1. the reaction CH3CC* → CH3C* + C* on Ru(0001): rev-vdW-DF2 TS bond distance of the cleaving C–C bond 2.07 Å, ν‡ (magnitude of the imaginary frequency, fixed slab) 280 cm-1, net Bader charge of the adsorbate at the transition state -0.79 e, ΔZPE‡ (forward) -0.05 eV
2. HfO2(-111) (monoclinic, hydroxylated, 2.3 terminal OH nm⁻² + 2.3 bridging OH nm⁻²), surface O atom (bonded to 3 Hf, and to Hf of the adsorbate; 1.1 Å below the adsorbate-free surface's top heavy atom) beside the adsorbed product of the step O-H* + HfCp(NMe2)3 → O-Hf(C5H5)(NMe2)2* + HNMe2, θ = 0.76 nm⁻²: PBEsol ΔSCF on r2SCAN+rVV10 geometries (remark: its lab check passed, but had no case like this; the product may have lower forms) O 1s binding energy (referenced to the vacuum level of the adsorbate-free surface, calibrated to one measured line) 535.29 eV, XPS chemical shift of O 1s from the substrate component -0.06 eV
3. pristine copper (111) substrate, surface Cu atom (bonded to 9 Cu, and to Br of the adsorbate; level with the adsorbate-free surface's top heavy atom; one of 4 alike) beside intact adsorbed ZrBr4, θ = 1.14 nm⁻²: r2SCAN+rVV10 shortest Cu–Cu bond 2.50 Å, longest Cu-Cu bond distance 2.57 Å, bond length between surface Cu and adsorbate Br 2.79 Å
4. zinc-blende ZnSe (F-43m), interstitial Cl: DD-RSH-CAM (remark: a lower state may be missing; this method missed its lab check) (+/-) defect level above the top of the valence band 1.59 eV, (+/-) defect level below the bottom of the conduction band 1.49 eV
5. bond scission in CH3C(CH3)NH* yielding CH3C(CH3)N* + H* on hexagonal MoSi2(10-11) terminated by Si atoms: harmonic transition-state theory on r2SCAN+rVV10//rev-vdW-DF2 (remark: the same calculation in rev-vdW-DF2 missed its lab check on barriers) log10(k1/s⁻¹), forward step, T = 200 °C 4.1, log10(k1/s⁻¹), forward step, T = 300 °C 6.0, log10(k1/s⁻¹), forward step, T = 400 °C 7.4, 300 °C reverse rate constant per site at unit coverages, log10(k/s⁻¹) 1.6, log₁₀ of the surface reaction probability per collision from the gas phase at 300 °C 0.0
6. α-cristobalite SiO2 (101) with silanol number αOH = 4.9 nm⁻² (single silanols), C atom (in C9H24N3Zr; bonded to 3 H and C; one of 3 alike) of the adsorbed product of the step O-H* + Zr(NEtMe)4 → O-Zr(NEtMe)3* + HNEtMe, θ = 0.61 nm⁻²: r2SCAN+rVV10 (remark: the product may have lower forms) bond length d(C-H) 1.09 Å, C–C bond length 1.52 Å, height h above the top non-H atom of the adsorbate-free slab 3.3 Å
7. near-interface H interstitial in Si4O5N2/Si(001), 2.4 Å deep in the Si from interface 1, bonds to 2 Si at charge +1 vs. 1 Si at charge -1: HISS (remark: one site in one model; its depth differs with its charge; the same calculation in HSE06 missed its lab check) +1/-1 CTL with respect to the VBM of Si 1.12 eV
8. single F-for-O substitution in an amorphous oxide with cation composition In:Ga:Zn = 1:1:4, O site originally coordinated by Ga (1.84 Å), two Zn (1.99 and 2.25 Å) and In (2.18 Å): HSE06 (relaxed in HSE06) (remark: a learned potential made the glass; not checked against measurements; one site in one model) reaction energy Er for occupying the vacant O site from ½F2 (charge state going from 0 to +1, electron chemical potential at the CBM, negative if downhill) -4.32 eV, reaction energy Er for occupying the vacant O site from ½F2 (charge state going from +2 to +1, electron chemical potential at the CBM, negative if downhill) -4.76 eV
9. hydroxylated α-Al2O3(0001), with 15.3 bridging OH per nm², Ti atom (in Cl3Ti; bonded to 3 Cl, and to 3 O of the surface) of the adsorbed product of the step O-H* + TiCl4 → O-TiCl3* + HCl, coverage 0.73 per nm²: r2SCAN on r2SCAN+rVV10 geometries (remark: the product may have lower forms; less sure, as electrons probably drifted into a level that the hole pulls down) QTAIM charge of Ti in the presence of the core hole, including the hole's charge 1.92 e, increase in the adsorbate's Bader electron population with the core hole (an overestimate of the charge transfer) 0.60
10. one magnesium atom on an unsupported 1T-ZrS2 monolayer with two sulfur vacancies, one on each side, at the closest possible distance, at the transition state for crossing the sheet: r2SCAN+rVV10 (remark: the spin state depends on the k-mesh) Hirshfeld magnetic moment of Mg 0.00 μB, total magnetization 0 μB
11. gas-phase negative ion formation via e⁻ + TeO2Br → TeOBr⁻ + O: PBE0-D3(BJ)//ωB97X-D3(BJ) (remark: not checked against measurements; a ground state's spin is unsure) thermochemical onset at 0 K 0.19 eV
12. gas-phase reaction Cu(NEt2) → CuH + EtN=CHMe: ωB97M(2)//PBE0-D3(BJ) (remark: not checked against measurements) ΔH_298K for the reaction 62.1 kJ mol⁻¹
13. TiN(001)/a-SiO2/TiN(001) stack with 1.7 extra O atoms per nm², Si atom (bonded to 2 O at 1.63 to 1.73 Å, 1 C at 1.74 Å and 1 N at 1.83 Å; bonded to the added C; 1.9 Å into the amorphous SiO2 from the electrode's outer plane) at C on O's site (2.7 Å into the amorphous SiO2 from the electrode's outer plane) in a stack: r2SCAN ΔSCF (remark: atoms' shifts narrowly missed their lab check; one small model of the interface; atoms move off their sites; the oxide's binding energies are probably too high) Si 2p core-level binding energy referenced to EF and calibrated against one experimental peak 101.78 eV
14. OH-terminated Cu2O(100) (5.6 bridging groups per nm², a model for native Cu oxide) relative to OH-terminated amorphous SiO2 (4.1 groups per nm²), initial uptake of bis(cyclopentadienyl)ruthenium with no inhibitor, precursor supplied at 10 Pa: transition-state theory on r2SCAN+rVV10 (no better than guessing on published processes) (remark: this method missed its lab check on sticking probabilities; first steps on ideal surfaces, not a film's selectivity; one patch of a glass that a learned potential made; the slab has a lower form; this approach missed its lab check on selectivity; uptake on oxidised Cu is rough) log₁₀ of the uptake-rate ratio of oxidized Cu to SiO2 at 150 °C 7.6, log₁₀ of the uptake-rate ratio of oxidized Cu to SiO2 at 250 °C 5.3, log₁₀ of the uptake-rate ratio of oxidized Cu to SiO2 at 350 °C 3.8
15. amorphous phase of InGaZnO4 (270 K/ps quench), O atom (bonded to 1 In, 1 Ga and 2 Zn at 1.87 to 2.16 Å), sample 1, generated by quenching, no defect introduced: DFT-r2SCAN (remark: such values missed their lab check; a learned potential made the glass; the sign means little, as η is near 1) NQCC C_Q for ¹⁷O 3.32 MHz, EFG asymmetry parameter η 0.90
16. thermal ALD of molybdenum on Mo(110) (precursor MoHCp(CO)3, first co-reactant NH3, second co-reactant H2), doses: 10 Pa for 2 s then 100 Pa for 10 s then 100 Pa for 10 s, with 5 s purges: a mean-field microkinetic model on RPBE//rev-vdW-DF2 (worse than guessing on published processes) (remark: this model missed its lab check; the model has no sink for the precursor's carbon, so any that stays limits growth; self-limited growth, with solid C favoured) net Mo GPC at 400 °C 0.56 atoms/nm²
17. amorphous In-Ga-Zn oxide (In:Ga:Zn = 5:1:3), O atom (bonded to 2 In and 1 Ga at 1.83 to 2.20 Å), defect-free, quenched sample 1: DFT-r2SCAN (remark: such values missed their lab check; a learned potential made the glass) NQCC C_Q for ¹⁷O 4.49 MHz, EFG asymmetry parameter η 0.57
18. CH3C(C)(CH3)NH2* dissociation into CH3C(C)CH3* and NH2* on Ir(111): harmonic transition-state theory on RPBE//rev-vdW-DF2 log10(k1/s⁻¹), forward step, T = 200 °C 6.3, log10(k1/s⁻¹), forward step, T = 300 °C 7.8, log10(k1/s⁻¹), forward step, T = 400 °C 8.9, 300 °C reverse rate constant per site at unit coverages, log10(k/s⁻¹) 5.6
19. the gas-phase protolysis CuCl + HN(CH3)2 → Cu(N(CH3)2) + HCl: collision-limit rate theory on CCSD(T)//ωB97X-D3(BJ) (remark: the same calculation in ωB97M-V missed its lab check on rates; no saddle was found, and the real rate may be far lower; the pair may be trapped as a complex) log10 of an upper limit on the rate constant (cm³ molecule⁻¹ s⁻¹) at 100 °C in the high-pressure limit -29.0, log10 of an upper limit on the rate constant (cm³ molecule⁻¹ s⁻¹) at 200 °C in the high-pressure limit -24.9, log10 of an upper limit on the rate constant (cm³ molecule⁻¹ s⁻¹) at 300 °C in the high-pressure limit -22.1, log10 of an upper limit on the rate constant (cm³ molecule⁻¹ s⁻¹) at 400 °C in the high-pressure limit -20.2
20. pristine p(2×2)-reconstructed Si(100) with buckled dimers, S atom (bonded to 2 C) of intact adsorbed thiophene, θ = 0.85 nm⁻²: r2SCAN ΔSCF on r2SCAN+rVV10 geometries (remark: not checked against measurements) core-level S 2p3/2 binding-energy shift (relative to S bonded to 2 C in gaseous thiophene) -2.43 eV, initial-state part of the S 2p3/2 shift (relative to S bonded to 2 C in gaseous thiophene) -0.11 eV, final-state (screening) part of the S 2p3/2 shift (relative to S bonded to 2 C in gaseous thiophene) -2.32 eV
21. reaction RhCp(CO)2(g) + 10 HCOOH(g) → Rh(s) + 17 CO(g) + 15/2 H2(g) + 5 H2O(g): RPBE//rev-vdW-DF2 (remark: this method missed its lab check, putting depositions too far uphill) electronic reaction energy ΔEr 14.26 eV, ΔG_rxn (200 °C, each gas at 1 bar) -0.72 eV, ΔG_rxn (300 °C, each gas at 1 bar) -3.32 eV, ΔG_rxn (400 °C, each gas at 1 bar) -5.94 eV
22. reaction Ti(C6H6)2(g) + Si2Cl6(g) + 3 H2(g) → TiSi2(s) + 2 C6H6(g) + 6 HCl(g): r2SCAN+rVV10//rev-vdW-DF2 (remark: this method missed its lab check, putting depositions too far uphill) electronic reaction energy ΔEr 3.11 eV, ΔG_rxn (200 °C, each gas at 1 bar) 1.02 eV, ΔG_rxn (300 °C, each gas at 1 bar) 0.58 eV, ΔG_rxn (400 °C, each gas at 1 bar) 0.16 eV
23. polar orthorhombic ZrO2 (space group 29) with cation-site Ba at 3.12% and compensating O vacancies on 1.56% of the O sublattice, (001) film, -3% biaxial strain, Zr31BaO63 SQS cell, homogeneous polarization switching via the tetragonal phase: HSE06 on r2SCAN+rVV10 geometries (remark: not checked against measurements; the reversed state isn't stable) barrier toward the tetragonal phase 39.4 meV per formula unit
24. cubic Al (Fm-3m), (112) surface, non-reconstructed, misoriented from the (111) plane: RPBE on rescaled PBEsol geometries (remark: not checked against measurements) surface energy σ 0.88 J/m^2; vs experiment: Al (fcc, Fm-3m): mean surface energy 1.14 J/m²
25. amorphous mixed oxide of indium, gallium and zinc in the atomic proportions 3:1:2, O atom (bonded to 2 Ga and 1 Zn; 3.15 Å from the defect) at an O vacancy (charge +2; the missing O was bonded to 2 In and 2 Zn; nearest metals Zn at 2.1 Å, In at 2.4 Å, In at 2.5 Å, Zn at 2.5 Å and In at 3.2 Å): DFT-r2SCAN (remark: such values missed their lab check; a learned potential made the glass) NQCC C_Q for ¹⁷O 4.15 MHz, EFG asymmetry parameter η 0.30
26. methyl-terminated OSG (SiCOH) with Me/Si = 1.0 (Si22C22O33H66 cell), reaction Si-O + HF → Si-F + H-O of one molecule with one Si-O bond, at one 1.63 Å bond selected for a low product energy, attacked Si coordinated by 3 O and 1 C, leaving O by 2 Si, Si–O–Si angle 135°: r2SCAN+rVV10 (remark: not checked against measurements; the glass is a bond-switching model) E(pre-reaction complex) − E(empty glass) − E(free molecule) -0.27 eV
27. the aqueous cleavage of the Ti-N bond of Ti(OH)3-NHTi(OH)3 (a cluster model of the oxidised surface of a nitride of Ti) by water (helped by NH3), 3 further explicit waters, etchant at 1 mol/L, hydrolysis: ωB97M-V/C-PCM//B3LYP-D4 (remark: this method missed its lab check; the metal has fewer neighbors than in many solids, so may react far more easily than its film; the metal may hold too few waters; ωB97M-V's barriers on metals are below measured ones; forms with a further bridge, which can be much lower, were left out) ΔG‡(25 °C, largest rise from reactants or any earlier minimum) 27.5 kJ mol⁻¹, log10(k_Eyring/s⁻¹) per bond at 25 °C with 1 mol/L etchant 8.0
28. 4H-SiC (P6_3mc), vacancy–B complex (V_C–B_Si), ground-state structure at each charge state q: DFT-r2SCAN (remark: its two charges lie on unlike sites or axes; not checked against measurements) (+/0) defect level above the top of the valence band 1.76 eV, ∂(ε(+1/0) − E_VBM)/∂P 0 meV/GPa, pressure coefficient of EC − ε(+1/0) 2 meV/GPa
29. substrate-free ZrO2 film with a thickness of 2 cation layers, cut parallel to the (010) plane of the polar Pca21 crystal, without surface passivation, polar axis along [001]: r2SCAN+rVV10 (remark: not checked against measurements; the film left that phase as it relaxed, and what it became depends on the search) mean cation–O bond length for 2-coordinate O at the surface 2.02 Å, mean QTAIM charge of surface O with 2 nearest-neighbour cations -1.28 e, mean cation–O bond length for 3-coordinate O at the surface 2.09 Å, mean QTAIM charge of surface O with 3 nearest-neighbour cations -1.32 e
30. initially bare cubic TaN(100), after adsorbing 10.4 O per nm², 0.77 nm² cell: r2SCAN+rVV10 (remark: a rebuilt layer, which a real surface needn't reach; r2SCAN+rVV10's magnetism here may be an artefact; the slab may be too thin; the starting surface has a lower form) initial mean Bader charge on lifted surface Ta with 3 bonds to added O 1.90 e, post-modification mean Bader charge, lifted surface Ta bonded to 3 added O 2.79 e, avg. Ta–N backbond length, pre-modification (only bonds left intact, raised surface Ta with 3 added O attached) 2.222 Å, average post-modification Ta–N bond distance over the unbroken backbonds of lifted surface Ta coordinated to 3 added O 2.198 Å
31. anatase TiO2 with 1 Al for Ti and 1 Cl for O in 8 formula units, lowest arrangement found, stress-free: DFT (LDA) (remark: the same calculation in r2SCAN+rVV10 missed its lab check; these methods wrongly put other TiO2 phases below rutile) energy relative to rutile 26.7 meV per formula unit
32. InAs, N interstitial (N_i), best-case growth conditions for incorporation, μ_N = -1.03 eV with the elemental standard state as zero: r2SCAN+rVV10 with HSE06 band edges (remark: a lower state may be missing; not checked against measurements) energy of formation for net charge +1 with the electron chemical potential at the VBM 3.70 eV, energy of formation for net charge 0 with the electron chemical potential at the VBM 3.99 eV, energy of formation for net charge -1 with the electron chemical potential at the VBM 5.01 eV, E_form (EF at midgap) 3.91 eV